First-principles data

N12 predicts that Si substituting for As (next to 1 As) in InAlAs2 (Amm2) (1 in 18) has a mean density of states in a window of roughly ±0.4 eV centred on EF of 0.309 states/eV per atom.

PBEsol predicts that monoclinic La3PdPtGe2 (C2/c) has a mean density of states in a window of roughly ±0.4 eV centred on EF of 0.869 states/eV per atom and a mixing energy relative to La3Pd2Ge2 and La3Pt2Ge2 in the Immm structure of 0.453 meV per atom.

BEEF-vdW predicts that tin at the germanium position (Sn_Ge) (site 2 of 3) in triclinic Ge3Sb2SeTe5 (P1) (1 in 9) (remark: doubtful) has a mean density of states in a window of roughly ±0.4 eV centred on EF of 0.269 states/eV per atom.

LDA gives monoclinic Sn3Ge5Si4 (Pm) a mean density of states in a window of roughly ±0.4 eV centred on EF of 0.091 states/eV per atom, a Voigt–Reuss–Hill shear modulus of 46.75 GPa, a VRH-averaged elastic modulus E of 114.6 GPa, a Poisson's ratio (Voigt–Reuss–Hill average) of 0.226 and an empirically estimated Vickers hardness of 7.059 GPa.

rev-vdW-DF2 predicts that hexagonal TiMoS4 (P-6m2) (remark: doubtful: the average over energy may be far from the value at the Fermi level itself, and can even change the other way) has a mean density of states in a window of roughly ±0.4 eV centred on EF of 0.287 states/eV per atom.

r2SCAN gives a neutral Pt vacancy (site 1 of 3) in Ca2Pt4Zn3Ga (P-4m2) (30-atom cell) a mean density of states in a window of roughly ±0.4 eV centred on EF of 0.337 states/eV per atom.

HSE06 predicts that tin at the molybdenum position (Sn_Mo) in MAX-phase Mo2GaC (1 in 16) has a mean density of states in a window of roughly ±0.4 eV centred on EF of 0.450 states/eV per atom.

HSE06 gives cobalt at the palladium position (Co_Pd) (site 1 of 2) in D024 TiPd3 (P6_3/mmc) (1 in 36) a mean density of states in a window of roughly ±0.4 eV centred on EF of 0.189 states/eV per atom.

PBEsol gives HfZrW2C4 (C2/m) (remark: doubtful: it relaxed to a cell whose proportions differ from the given one's by over 8%) a mean density of states in a window of roughly ±0.4 eV centred on EF of 0.289 states/eV per atom.

r2SCAN+SOC predicts that Zr5Al2Sn (Fmmm) has a mean density of states in a window of roughly ±0.4 eV centred on EF of 1.105 states/eV per atom.

PBEsol predicts that a neutral vacancy on the lutetium sublattice (V_Lu) (11-fold site) in monoclinic Lu4B3C4 (P2/m) (44-atom cell) has a mean density of states in a window of roughly ±0.4 eV centred on EF of 0.232 states/eV per atom.

LDA predicts that a neutral Hf-on-Zr antisite (site 1 of 5) in HfZr5NbN7 (R3m) (42-atom cell) has a mean density of states in a window of roughly ±0.4 eV centred on EF of 0.329 states/eV per atom.

HSEsol gives a neutral calcium-on-platinum antisite (Ca_Pt) (4-fold site) in tetragonal Ca2RhPt3Si4 (P-4m2) (40-atom cell) a mean density of states in a window of roughly ±0.4 eV centred on EF of 0.318 states/eV per atom.

SG4 predicts that monoclinic FeTi2Si2 (C2/m) (remark: doubtful: the average over energy may be far from the value at the Fermi level itself, and can even change the other way) has a mean density of states in a window of roughly ±0.4 eV centred on EF of 0.681 states/eV per atom.

optPBE-vdW predicts that lead at the indium position (Pb_In) (site 3 of 6) in trigonal In3N2P (P3m1) (1 in 18) has a mean density of states in a window of roughly ±0.4 eV centred on EF of 0.109 states/eV per atom.

r2SCAN gives a neutral vacancy on the barium sublattice (V_Ba) in tetragonal BaRhPtIn2 (P4/nmm) (30-atom cell) a mean density of states in a window of roughly ±0.4 eV centred on EF of 0.456 states/eV per atom.